DFT results

| formula | symmetry | system | method | remark | result | experimental value |
|---|---|---|---|---|---|---|
| Cu2CdMgO4 | R3m | - | SevenNet-l3i5 (machine-learned potential) | - | atomic volume 13.1 A^3/atom | - |
| Cu3Pt | Cmmm | - | optPBE-vdW | - | calculated band gap E_g 0.00 eV | Cu3Pt (disordered fcc (A1), Fm-3m): band gap = 0 eV (metallic, no gap) |
| ScIn2N3 | P-3m1 | -0.5% biaxial strain in the (0001) plane | DFT-PBEsol | - | atomic volume 12.0 A^3/atom | - |
| Zr2CrMn2Fe | C2/m | - | r2SCAN+rVV10 | doubtful | atomic volume 15.7 A^3/atom | - |
| AlGaSe3 | R3c | using the GaAlS3 cell parameters | MS-PBEl | - | calculated minimum direct energy gap 1.748 eV | - |
| ZrHfSe2Te2 | P-3m1 | - | r2SCAN+D3(BJ) | - | frequency of the lowest Γ-point optical mode (negative values denote imaginary frequencies) 22.85 cm⁻¹ | - |
| AgCaSi3 | I4mm | - | PET-MAD-S 1.6 (machine-learned potential) | - | elastic stiffness constant C44 30.27 GPa; Hill-averaged Poisson ratio 0.379; speed of sound (longitudinal, polycrystalline) 5.093 km/s; transverse sound velocity v_t of the polycrystalline aggregate 2.251 km/s; Debye temperature (elastic) 284.6 K | - |
| Li2SrS2 | P-3m1 | - | vdW-DF3-opt2 | - | frequency of the lowest Γ-point optical mode (negative values denote imaginary frequencies) 157.2 cm⁻¹ | - |
| Y2CN2O2 | P-3m1 | -3% biaxial strain parallel to (0001) | DFT (LDA) | - | calculated minimum direct energy gap 3.922 eV | - |
| CdZn5S2Se4 | P1 | - | DFT (r2SCAN) | - | electron band mass 0.14 m0 | - |
| Sn3Ga3Au2CuZr3 | P-1 | - | MS-PBEl | - | density of electronic states g(E) within roughly 0.4 eV on either side of the Fermi level 0.397 states/eV per atom; alloy formation enthalpy from the Pmmm parent compounds ZrAuGaSn and ZrCuGaSn 3.294 meV atom⁻¹ | - |
| CuAu2Mo | P4/mmm | - | PBEsol+DMFT | - | maximum PM-phase persistent d-shell moment 0.181 μB; largest unscreened (instantaneous) d-shell local moment 1.819 μB; quasiparticle mass enhancement 1.113 | - |
| AlO | Immm | - | DFT (LDA) | - | atomic volume 12.1 A^3/atom | - |
| ZrSc7Bi4 | I-42m | - | WC | - | density of electronic states g(E) within roughly 0.4 eV on either side of the Fermi level 0.919 states/eV per atom | - |
| RbLiZnSe2 | I-4m2 | - | DFT-PBEsol | - | electron band mass 0.18 m0 | - |
| Cd2MgO3 | P-3m1 | -1.5% biaxial strain parallel to (0001) | DFT (r2SCAN) | - | frequency of the lowest Γ-point optical mode (negative values denote imaginary frequencies) 99.09 cm⁻¹; average lattice thermal conductivity at 300 K 7.486 W/(m K); κ_L perpendicular to c at 300 K 7.767 W/(m K); κ_ph ∥ c at 300 K 6.925 W/(m K); lattice thermal conductivity (κ_xx + κ_yy + κ_zz)/3 at 300 K with one isotope per element 7.647 W/(m K) | - |